Computed values

Formula & Space group & Method & Remark & ΔE_mix vs. C2 InGa3P2Sb2 and C2 InAl3P2Sb2 [meV atom⁻¹] \\
\hline
InAl2GaP2Sb2 & P1 & MS2 & doubtful: it includes the strain energy of another functional's geometry & 1.184 \\